1. gas-phase dissociative ionization e⁻ + ZrF3(NMe2) → ZrF3⁺ + NMe2 + 2 e⁻: CCSD(T)//ωB97X-D3(BJ) (remark: not checked against measurements) thermochemical onset at 0 K 11.90 eV
2. Hf0.5Zr0.5O2 in the polar orthorhombic phase (space group Pca2_1, No. 29) with uncompensated V_O on 1.56% of O sites, in-plane lattice fixed to the polar phase's (001) plane at 0% biaxial strain, most stable orientation of this phase, one Hf16Zr16O63 special quasirandom structure: r2SCAN+rVV10 average QTAIM atomic charge of Hf 2.73 e, average QTAIM atomic charge of Zr 2.62 e, average QTAIM atomic charge of O -1.36 e
3. titanium diboride in P6/mmm, Pt diffusion by exchange with a vacancy, substitutional on the Ti site, paired with V_Ti: optB86b-vdW on r2SCAN geometries (remark: not checked against measurements; may not be converged with the cell's size) solute–vacancy binding enthalpy at 0 K (positive when the pair is bound) 0.68 eV
4. otherwise H-terminated Si(001)-2×1, band of the Si-Cl stretch of Cl bonded to Si (mixed with the motion of the slab's own bonds; rock of SiH3 bonded to Si; one mode per cell) at the reacting site after the step SiH3Cl(g) → SiH3* + Cl* (at the two atoms of one dimer (bare Si and bare Si)), cell area 2.4 nm²: DFT (PBEsol) (remark: the product may have lower forms) mean bond distance of the stretching bonds 2.092 Å